1. Bi<sub>2</sub>TeBr (0001) (R-3m), slab: large: the study of adsorption in HSE06 (starting from r²SCAN+rVV10's structures) energy of adsorption of CO from the Heyd–Scuseria–Ernzerhof (HSE06) functional 0.00 eV
2. chalcopyrite magnesium germanium diphosphide (110): the study of adsorption in HSE06 (starting from r²SCAN's structures) energy of adsorption of CO from the Heyd–Scuseria–Ernzerhof (HSE06) functional -0.44 eV
3. tialite (aluminium titanate), (011)-oriented surface: the study of adsorption in HSE06 (starting from r²SCAN's structures) energy of adsorption of CO from the Heyd–Scuseria–Ernzerhof (HSE06) functional -0.31 eV
4. In2Te5(II) (C2/c), (001) surface: the study of adsorption in HSE06 (starting from r²SCAN+rVV10's structures) energy of adsorption of CO from the Heyd–Scuseria–Ernzerhof (HSE06) functional 0.02 eV
5. Cs<sub>5</sub>P<sub>2</sub>I (001) (I4/mcm): the study of adsorption in HSE06 (starting from r²SCAN+rVV10's structures) energy of adsorption of CO from the Heyd–Scuseria–Ernzerhof (HSE06) functional -0.12 eV
6. K2TcBr4Cl2 (I4/mmm), (101) surface: the study of adsorption in HSE06 (starting from r²SCAN+rVV10's structures) energy of adsorption of CO from the Heyd–Scuseria–Ernzerhof (HSE06) functional -0.10 eV
7. AgCd<sub>2</sub>InSe<sub>4</sub> (101) (I-42m): the study of adsorption in HSE06 (starting from r²SCAN+rVV10's structures) energy of adsorption of CO from the Heyd–Scuseria–Ernzerhof (HSE06) functional -0.17 eV
8. B2 TiRu (110) (Pm-3m): the study of adsorption in HSE06 (starting from r²SCAN's structures) energy of adsorption of CO from the Heyd–Scuseria–Ernzerhof (HSE06) functional -2.316 eV
9. Pb<sub>2</sub>Te<sub>3</sub> (10-1) (C2/c): the study of adsorption in HSE06 (starting from r²SCAN+rVV10's structures) energy of adsorption of CO from the Heyd–Scuseria–Ernzerhof (HSE06) functional -0.03 eV
10. Sr<sub>2</sub>Sn (001) (Pnma): the study of adsorption in HSE06 (starting from r²SCAN's structures) energy of adsorption of CO from the Heyd–Scuseria–Ernzerhof (HSE06) functional -0.76 eV